Computed values

* Pb2ZnSSe2 in P3m1: HSE computed band gap 1.2 eV
* Ca2PdAuP2 in Amm2, No. 38: GGA-PBEsol volume 20 Å³/atom
* Sr2FeO2F2 in I4/mmm, No. 139, uniaxial strain ∥ [110]: -3.6%, transverse dimensions constant: optB88-vdW density of states within about 0.2 eV of the Fermi level 0.330 states/eV per atom, spin polarisation near the Fermi level -73.28 %, largest spin moment on one atom 2.865 μB
* Cs2TiIBr4Cl in I4mm: GGA-PBEsol longitudinal speed of sound in a polycrystal 2.087 km/s, transverse speed of sound in a polycrystal 1.173 km/s, elastic Debye temperature 119.5 K
* AuCdAlTe3 in Cm: GAM formation energy -0.1 eV/atom
* ScHfP2 in P4/mmm, No. 123: LDA density of states within about 0.2 eV of the Fermi level 0.342 states/eV per atom, mean Fermi velocity 7.202 10⁵ m/s
* Ta3W6Nb2Mo in Immm: GGA-PBEsol bulk modulus 267 GPa
* WTe2 (tungsten telluride) in R3m, No. 160: r²SCAN+rVV10 highest zone-centre vibration of the computed cell 244.3 cm⁻¹